Calculated properties

We ran r2SCAN shifted to the HSE06 gap on SrLa2P2N6 in P-1 and found that its onset of direct absorption at 1 per μm is 3.45 eV, its theoretical onset above band gap is 0.59 eV, its onset of direct absorption at 10 per μm is 4.30 eV, its direct absorption at 589 nm is 0.00 per μm and its efficiency of an ideal solar cell 0.5 μm thick by direct absorption is 1.6 %.
When CsTl2Br2Cl in I4/mmm is calculated with r2SCAN+rVV10 shifted to the HSE06 gap, the onset of direct absorption at 1 per μm is 3.55 eV, the theoretical onset above band gap is 0.02 eV, the onset of direct absorption at 10 per μm is 4.20 eV, the direct absorption at 589 nm is 0.00 per μm and the efficiency of an ideal solar cell 0.5 μm thick by direct absorption is 1.1 %.
We ran r2SCAN shifted to the HSE06 gap on Cs₄Pb₃F₁₀ in I4/mmm, no. 139 and found that its onset of direct absorption at 1 per μm is 4.08 eV, its theoretical onset above band gap is 0.01 eV, its onset of direct absorption at 10 per μm is 4.84 eV, its direct absorption at 589 nm is 0.00 per μm and its efficiency of an ideal solar cell 0.5 μm thick by direct absorption is 0.0 %.
We ran r2SCAN+rVV10 shifted to the HSE06 gap on Rb2HgBe2Br6 in P-1 and found that its onset of direct absorption at 1 per μm is 5.13 eV, its theoretical onset above band gap is 0.14 eV, its onset of direct absorption at 10 per μm is 5.15 eV, its direct absorption at 589 nm is 0.00 per μm and its efficiency of an ideal solar cell 0.5 μm thick by direct absorption is 0.0 %.
We ran r2SCAN shifted to the HSE06 gap on ytterbium tantalate in C2/c, no. 15 and found that its onset of direct absorption at 1 per μm is 4.70 eV, its theoretical onset above band gap is 0.07 eV, its onset of direct absorption at 10 per μm is 4.78 eV, its direct absorption at 589 nm is 0.00 per μm and its efficiency of an ideal solar cell 0.5 μm thick by direct absorption is 0.0 %.
We ran r2SCAN+U shifted to the HSE06 gap on K₄Mn₃F₁₀ in I4/mmm, no. 139 and found that its onset of direct absorption at 1 per μm is 6.47 eV, its theoretical onset above band gap is 1.49 eV, its onset of direct absorption at 10 per μm is 7.73 eV, its direct absorption at 589 nm is 0.00 per μm and its efficiency of an ideal solar cell 0.5 μm thick by direct absorption is 0.0 %.
We ran r2SCAN shifted to the HSE06 gap on Ba₈Ti₃Nb₄O₂₄ in P3m1, no. 156 and found that its onset of direct absorption at 1 per μm is 3.96 eV, its theoretical onset above band gap is 0.39 eV, its onset of direct absorption at 10 per μm is 4.36 eV, its direct absorption at 589 nm is 0.00 per μm and its efficiency of an ideal solar cell 0.5 μm thick by direct absorption is 0.2 %.
We ran r2SCAN shifted to the HSE06 gap on Na₄PuO₄(OH)₃·2H₂O in P-1, no. 2 and found that its onset of direct absorption at 1 per μm is 3.79 eV, its theoretical onset above band gap is 0.17 eV, its onset of direct absorption at 10 per μm is 4.07 eV, its direct absorption at 589 nm is 0.00 per μm and its efficiency of an ideal solar cell 0.5 μm thick by direct absorption is 0.3 %.
When Rb₂Pt(SeO₃)₂ in C2/m, no. 12 is calculated with r2SCAN+rVV10 shifted to the HSE06 gap, the onset of direct absorption at 1 per μm is 3.76 eV, the theoretical onset above band gap is 0.11 eV, the onset of direct absorption at 10 per μm is 5.12 eV, the direct absorption at 589 nm is 0.00 per μm and the efficiency of an ideal solar cell 0.5 μm thick by direct absorption is 0.4 %.
We ran r2SCAN shifted to the HSE06 gap on Sr2PdF6 in Cmce and found that its onset of direct absorption at 1 per μm is 4.37 eV, its theoretical onset above band gap is 0.43 eV, its onset of direct absorption at 10 per μm is 7.08 eV, its direct absorption at 589 nm is 0.00 per μm and its efficiency of an ideal solar cell 0.5 μm thick by direct absorption is 0.0 %.
When CaMnF₄ in P4/nbm, no. 125 is calculated with r2SCAN+U shifted to the HSE06 gap, the onset of direct absorption at 1 per μm is 7.33 eV, the theoretical onset above band gap is 1.21 eV, the onset of direct absorption at 10 per μm is 8.77 eV, the direct absorption at 589 nm is 0.00 per μm and the efficiency of an ideal solar cell 0.5 μm thick by direct absorption is 0.0 %.
When rhombohedral barium cyanamide is calculated with r2SCAN shifted to the HSE06 gap, the onset of direct absorption at 1 per μm is 3.88 eV, the theoretical onset above band gap is 0.59 eV, the onset of direct absorption at 10 per μm is 5.13 eV, the direct absorption at 589 nm is 0.00 per μm and the efficiency of an ideal solar cell 0.5 μm thick by direct absorption is 0.3 %.
We ran r2SCAN+rVV10 shifted to the HSE06 gap on Pd(AsF₆)₂ in P-1, no. 2 and found that its onset of direct absorption at 1 per μm is 2.97 eV, its theoretical onset above band gap is 0.00 eV, its onset of direct absorption at 10 per μm is 5.92 eV, its direct absorption at 589 nm is 0.00 per μm and its efficiency of an ideal solar cell 0.5 μm thick by direct absorption is 3.1 %.
We ran r2SCAN shifted to the HSE06 gap on Ca₄OCl₆ in P6₃mc, no. 186 and found that its onset of direct absorption at 1 per μm is 6.90 eV, its theoretical onset above band gap is 0.11 eV, its onset of direct absorption at 10 per μm is 7.05 eV, its direct absorption at 589 nm is 0.00 per μm and its efficiency of an ideal solar cell 0.5 μm thick by direct absorption is 0.0 %.
When Ca2CuO2I in R-3m is calculated with r2SCAN shifted to the HSE06 gap+SOC, the onset of direct absorption at 1 per μm is 3.78 eV, the theoretical onset above band gap is 0.54 eV, the onset of direct absorption at 10 per μm is 4.00 eV, the direct absorption at 589 nm is 0.00 per μm and the efficiency of an ideal solar cell 0.5 μm thick by direct absorption is 0.3 %.
When Cs₄SnS₄ in P4₂/nmc, no. 137 is calculated with r2SCAN+rVV10 shifted to the HSE06 gap, the onset of direct absorption at 1 per μm is 3.85 eV, the theoretical onset above band gap is 0.33 eV, the onset of direct absorption at 10 per μm is 4.06 eV, the direct absorption at 589 nm is 0.00 per μm and the efficiency of an ideal solar cell 0.5 μm thick by direct absorption is 0.3 %.
When Mg₂MnAsO₆ in P1, no. 1 is calculated with r2SCAN+U shifted to the HSE06 gap, the onset of direct absorption at 1 per μm is 2.89 eV, the theoretical onset above band gap is 0.08 eV, the onset of direct absorption at 10 per μm is 3.98 eV, the direct absorption at 589 nm is 0.00 per μm and the efficiency of an ideal solar cell 0.5 μm thick by direct absorption is 4.0 %.
We ran r2SCAN+rVV10 shifted to the HSE06 gap on HfNBr in Pmmn and found that its onset of direct absorption at 1 per μm is 3.23 eV, its theoretical onset above band gap is 0.00 eV, its onset of direct absorption at 10 per μm is 4.56 eV, its direct absorption at 589 nm is 0.00 per μm and its efficiency of an ideal solar cell 0.5 μm thick by direct absorption is 2.6 %.
We ran r2SCAN shifted to the HSE06 gap on Cu₂Mg₇O₉ in P-1, no. 2 and found that its onset of direct absorption at 1 per μm is 3.66 eV, its theoretical onset above band gap is 0.06 eV, its onset of direct absorption at 10 per μm is 3.79 eV, its direct absorption at 589 nm is 0.00 per μm and its efficiency of an ideal solar cell 0.5 μm thick by direct absorption is 0.6 %.
We ran r2SCAN+rVV10 shifted to the HSE06 gap on C₁₈H₁₈Br₂N₂O₂ in P-1, no. 2 and found that its onset of direct absorption at 1 per μm is 4.44 eV, its theoretical onset above band gap is 0.02 eV, its onset of direct absorption at 10 per μm is 4.62 eV, its direct absorption at 589 nm is 0.00 per μm and its efficiency of an ideal solar cell 0.5 μm thick by direct absorption is 0.0 %.
When SrZn(CO3)2 in R-3 is calculated with r2SCAN shifted to the HSE06 gap, the onset of direct absorption at 1 per μm is 6.80 eV, the theoretical onset above band gap is 0.71 eV, the onset of direct absorption at 10 per μm is 7.45 eV, the direct absorption at 589 nm is 0.00 per μm and the efficiency of an ideal solar cell 0.5 μm thick by direct absorption is 0.0 %.
When BaFeSn₂F₈ in P-1, no. 2 is calculated with r2SCAN+U shifted to the HSE06 gap, the onset of direct absorption at 1 per μm is 4.10 eV, the theoretical onset above band gap is 0.69 eV, the onset of direct absorption at 10 per μm is 4.55 eV, the direct absorption at 589 nm is 0.00 per μm and the efficiency of an ideal solar cell 0.5 μm thick by direct absorption is 0.2 %.
When Fr₅KH₆ in C2/m, no. 12 is calculated with r2SCAN+rVV10 shifted to the HSE06 gap, the onset of direct absorption at 1 per μm is 2.91 eV, the theoretical onset above band gap is 0.04 eV, the onset of direct absorption at 10 per μm is 3.70 eV, the direct absorption at 589 nm is 0.00 per μm and the efficiency of an ideal solar cell 0.5 μm thick by direct absorption is 5.6 %.
We ran r2SCAN shifted to the HSE06 gap on RbYO₂ in R-3m, no. 166 and found that its onset of direct absorption at 1 per μm is 5.35 eV, its theoretical onset above band gap is 0.19 eV, its onset of direct absorption at 10 per μm is 5.69 eV, its direct absorption at 589 nm is 0.00 per μm and its efficiency of an ideal solar cell 0.5 μm thick by direct absorption is 0.0 %.
When BaYb₂Si₃O₁₀ in P2₁/m, no. 11 is calculated with r2SCAN shifted to the HSE06 gap, the onset of direct absorption at 1 per μm is 4.85 eV, the theoretical onset above band gap is 0.02 eV, the onset of direct absorption at 10 per μm is 10.56 eV, the direct absorption at 589 nm is 0.00 per μm and the efficiency of an ideal solar cell 0.5 μm thick by direct absorption is 0.0 %.
We ran r2SCAN+U+rVV10 shifted to the HSE06 gap on NiAl₂Br₈ in C2/c, no. 15 and found that its onset of direct absorption at 1 per μm is 3.60 eV, its theoretical onset above band gap is 0.07 eV, its onset of direct absorption at 10 per μm is 3.79 eV, its direct absorption at 589 nm is 0.00 per μm and its efficiency of an ideal solar cell 0.5 μm thick by direct absorption is 0.9 %.
When K2TlNpBr6 in P21/c is calculated with r2SCAN+rVV10 shifted to the HSE06 gap, the onset of direct absorption at 1 per μm is 4.49 eV, the theoretical onset above band gap is 0.87 eV, the onset of direct absorption at 10 per μm is 4.76 eV, the direct absorption at 589 nm is 0.00 per μm and the efficiency of an ideal solar cell 0.5 μm thick by direct absorption is 0.2 %.
We ran r2SCAN+U+rVV10 shifted to the HSE06 gap on RbCoIrCl₆ in C2, no. 5 and found that its onset of direct absorption at 1 per μm is 3.58 eV, its theoretical onset above band gap is 0.08 eV, its onset of direct absorption at 10 per μm is 4.06 eV, its direct absorption at 589 nm is 0.00 per μm and its efficiency of an ideal solar cell 0.5 μm thick by direct absorption is 0.8 %.
We ran r2SCAN+rVV10 shifted to the HSE06 gap on BiBrCl₄ in C2/c, no. 15 and found that its onset of direct absorption at 1 per μm is 3.77 eV, its theoretical onset above band gap is 0.23 eV, its onset of direct absorption at 10 per μm is 4.25 eV, its direct absorption at 589 nm is 0.00 per μm and its efficiency of an ideal solar cell 0.5 μm thick by direct absorption is 0.4 %.
We ran r2SCAN shifted to the HSE06 gap on Tl₃Sc(PO₄)₂ in P-3m1, no. 164 and found that its onset of direct absorption at 1 per μm is 4.73 eV, its theoretical onset above band gap is 0.12 eV, its onset of direct absorption at 10 per μm is 4.88 eV, its direct absorption at 589 nm is 0.00 per μm and its efficiency of an ideal solar cell 0.5 μm thick by direct absorption is 0.0 %.
We ran r2SCAN shifted to the HSE06 gap on LaBN₂ in R-3c, no. 167 and found that its onset of direct absorption at 1 per μm is 3.34 eV, its theoretical onset above band gap is 0.25 eV, its onset of direct absorption at 10 per μm is 4.10 eV, its direct absorption at 589 nm is 0.00 per μm and its efficiency of an ideal solar cell 0.5 μm thick by direct absorption is 1.9 %.
We ran r2SCAN+rVV10 shifted to the HSE06 gap on C₇H₄F₂O₂ in P2₁/c, no. 14 and found that its onset of direct absorption at 1 per μm is 4.31 eV, its theoretical onset above band gap is 0.20 eV, its onset of direct absorption at 10 per μm is 4.37 eV, its direct absorption at 589 nm is 0.00 per μm and its efficiency of an ideal solar cell 0.5 μm thick by direct absorption is 0.0 %.